Simulation summary

otherwise H-covered Si(110), band of the wag of SiH2 bonded to Cl and Si (one mode per cell) at the reacting site before the step SiH2Cl* → SiH* + HCl(g) (at two bonded surface atoms (Si-SiH2Cl and Si-H)), 1.3 nm² cell by PBEsol (remark: not checked against measurements) → infrared intensity (per cell, field normal to the surface) 86 km/mol
amorphous SiO2 with 4.1 OH per nm², band of the torsion of CH3 bonded to N (mixed with the skeletal bend at Si bonded to two C, N and O; skeletal bend at Si bonded to four O; 2 modes per cell) at the reacting site after the step O-H* + SiMe3(NMe2) → O-SiMe2(NMe2)* + CH4, 1.5 nm² cell by PBEsol (remark: not checked against measurements; one small patch, and a learned potential made the glass; the product may have lower forms; less sure, as it couples to atoms that were held; rough, from few k-points) → infrared intensity (per cell, summed over both in-plane directions) 44 km/mol